Simulation summary

Q: What does r2SCAN meta-GGA give for Mg5Ni9P7 [P-6, #174]?
A: The bare Drude plasma energy is 1.83 eV, the minimum Drude plasma frequency over polarization directions is 1.21 eV, the lowest plasmon energy ħω_pl is 19.46 eV, the −ε′/ε″ (633 nm) is 0.02, the solar absorptance at zero transmittance is 49 % and the VLT (10 nm film) is 38 %.